Q: What does HSE06 give for RbInO<sub>2</sub> (space group I-42d)?
A: The theoretical band gap is 3.16 eV.

Q: What does PBE0 give for elpasolite K<sub>2</sub>LiInF<sub>6</sub>?
A: The theoretical band gap is 8.58 eV.

Task: estimate the r²SCAN result for Zr<sub>3</sub>Cu<sub>4</sub>Cd (space group P4/mmm).
Answer: theoretical band gap 0.00 eV

Q: What does HSE06 give for CsNaIBr (space group P4/nmm)?
A: The theoretical band gap is 4.77 eV.

Task: estimate the r²SCAN result for NbSbO (space group P4/nmm).
Answer: theoretical band gap 0.00 eV

Task: estimate the r²SCAN+rVV10 result for Cs<sub>2</sub>TlBiSb<sub>2</sub> (space group Cmcm).
Answer: theoretical band gap 0.00 eV

Task: estimate the PBE result for Mo<sub>4</sub>CrB<sub>14</sub> (space group R-3m) (without spin polarization).
Answer: theoretical band gap 0.00 eV

Task: estimate the HSE06 result for CsRb<sub>2</sub>P (space group P6<sub>3</sub>mc).
Answer: theoretical band gap 0.52 eV

Task: estimate the HSE06 result for BCN (space group P3m1).
Answer: theoretical band gap 4.47 eV

Task: estimate the r²SCAN result for GePO2F5 (space group I2_12_12_1).
Answer: theoretical band gap 5.45 eV

Q: What does HSE06 give for rubidium tin triiodide (space group Pnma)?
A: The theoretical band gap is 1.36 eV.

Task: estimate the r²SCAN+rVV10 result for HfGeF<sub>8</sub> (space group P4<sub>2</sub>/m).
Answer: theoretical band gap 7.07 eV